First-principles data

compound, symmetry, method, remark, result
Sc2HfCu2, #164, PET-MAD-S 1.6 (machine-learned potential), -, elastic constant C44 34.49 GPa; Poisson's ratio (Hill average) 0.355; longitudinal speed of sound in a polycrystal 4.195 km/s; transverse speed of sound in a polycrystal 1.989 km/s; elastic Debye temperature 248.5 K
SrCo2In2, #139, DFT (LDA), without LO-TO splitting, highest zone-center phonon 321 cm⁻¹
Bi2S2Te, #8, rVV10, -, lattice constant a 7.292 Å; lattice constant b 4.211 Å; lattice constant c 9.931 Å; density 6.846 g/cm³; mean distance to the nearest neighbour 2.946 Å; mean distance from Bi to its 6 nearest neighbours 2.987 Å
In3Al2GaP6, #12, PET-OMat-S (machine-learned potential), -, formation energy -0.1 eV per atom
TiNbSiC, P63mc, PET-MAD-S 1.6 (machine-learned potential), without LO-TO splitting, highest zone-center phonon 618 cm⁻¹
MoPt5, Cmmm, DFT-PBEsol, -, density of states within about 0.2 eV of the Fermi level 1.092 states/eV per atom; shear modulus (Hill average) 105.3 GPa; Young's modulus (Hill average) 281.8 GPa; Poisson's ratio (Hill average) 0.338; longitudinal speed of sound in a polycrystal 4.663 km/s; transverse speed of sound in a polycrystal 2.309 km/s
Pd4Au3Al, #139, DFT-HSE06, -, calculated band gap 0.0 eV
ScMnPb, #194, DFT-HSE06, -, calculated band gap 0.0 eV
Ga2GeS, #122, DFT-r2SCAN, -, lowest optical phonon at the zone centre (negative if imaginary) 78.77 cm⁻¹
WIr5Al4, P4/mmm, DFT-PBEsol, -, lattice constant a 2.896 Å; lattice constant c 16.25 Å; density 15.27 g/cm³; mean distance to the nearest neighbour 2.597 Å
Y4ScAlN6, #12, PBE0+SOC, -, shear modulus (Hill average) 115.5 GPa; Young's modulus (Hill average) 286.1 GPa; highest zone-centre vibration of the computed cell 630.5 cm⁻¹; Poisson's ratio (Hill average) 0.239; longitudinal speed of sound in a polycrystal 7.885 km/s; transverse speed of sound in a polycrystal 4.620 km/s
MgCdZn3Te5, #160, r²SCAN+rVV10, -, volume 30 Å³ per atom